## CaHfRu₄Ge₄ (C2/m, no. 12)
DFT-PBE results
E_f: -0.41 eV per atom

## La₂YAlO₆ (R-3, no. 148)
DFT (LDA) results
θ_D from the mean sound velocity: 388.9 K